Simulation summary

Within r²SCAN, orthorhombic P9Sr5 in Fdd2 is found to have a computed electronic band gap of 0.00 eV. rhombohedral Ca2SeTe in R-3m was studied in r2SCAN+rVV10, where its cell volume per atom equals 28.8 A^3/atom. trigonal Cs3O8ScV2 in P-3m1 was studied in r²SCAN, where its effective mass of electrons equals 1.50 m0. Within r²SCAN, tetragonal Ca2MgOY in P4/mmm is found to have a computed electronic band gap of 0.00 eV. Within r²SCAN, tetragonal Ag2F2SeSr2Te in P4mm is found to have a minimum strontium–fluorine bond distance d_min of 2.50 Å, a minimum silver–selenium bond distance d_min of 2.79 Å and a minimum silver–tellurium bond distance d_min of 2.89 Å. orthorhombic Al2GeSnSr3 in Imm2 was studied in r²SCAN, where its Fermi-level DOS including spin-orbit effects equals 0.28 per eV per atom. Within r²SCAN, orthorhombic SiY3 in Pnma is found to have a second-order elastic constant C11 of 111 GPa, a second-order elastic constant C12 of 44.2 GPa, a second-order elastic constant C13 of 40.9 GPa, a second-order elastic constant C22 of 97.0 GPa, a second-order elastic constant C23 of 28.7 GPa and a second-order elastic constant C33 of 90.8 GPa. cubic KO6SrTbW in F-43m was studied in r2SCAN shifted to the HSE06 gap (remark: 4f levels left out), where its refractive index n (λ → ∞) equals 2.03, its optical dielectric constant equals 4.11, its refractive index n (λ = 589 nm) equals 2.09, its V-number equals 24, its absorption threshold for vertical transitions at α = 1 μm⁻¹ equals 4.47 eV and its computed E_onset − E_g equals 0.52 eV. Within r²SCAN, tetragonal IrMoZn in P4mm is found to have an absorption cross section per unit volume of a small sphere in water from 400 to 700 nm of 7.8 μm²/μm³ and an absorption cross section per unit volume of a small sphere in water from 700 to 1350 nm of 3.7 μm²/μm³. trigonal BaHoIO6 in P312 was studied in r²SCAN, where its effective mass of electrons in the (001) plane equals 0.60 m0 and its electron effective mass along the c axis equals 0.66 m0. RbHg2I in Cmcm was studied in r2SCAN+rVV10, where its cell volume per atom equals 37.3 A^3/atom. Within r²SCAN, orthorhombic AsLiSr in Pnma is found to have a slope of E_g versus pressure of -55.5 meV/GPa, a computed slope of E_g versus the natural logarithm of volume of 2.24 eV, a computed slope of the minimum direct gap vs. ln(V/V_0) of 2.24 eV and a bulk modulus −V(∂P/∂V) of 40.3 GPa. cubic KO6SrWY in F-43m was studied in r²SCAN, where its minimum tungsten–oxygen bond distance d_min equals 1.92 Å, its minimum yttrium–oxygen bond distance d_min equals 2.22 Å, its minimum potassium–oxygen bond distance d_min equals 2.93 Å and its minimum strontium–oxygen bond distance d_min equals 2.93 Å. La2Pd6Sb in C2/m was studied in r²SCAN, where its Fermi-level DOS including spin-orbit effects equals 0.75 per eV per atom. Within r²SCAN, VIrSi in P-6m2 is found to have a shear modulus G of 89.1 GPa, a Young's modulus E of 235 GPa, a ν of 0.32, a ρ of 11 g/cm3, a bulk modulus −V(∂P/∂V) of 206 GPa and a universal anisotropy of 1.1. Within r²SCAN, tetragonal Au2Pd5V in I4/mmm is found to have a second-order elastic constant C11 of 230 GPa, a second-order elastic constant C12 of 146 GPa, a second-order elastic constant C13 of 154 GPa, a second-order elastic constant C33 of 217 GPa, a second-order elastic constant C44 of 76.1 GPa and a second-order elastic constant C66 of 77.9 GPa.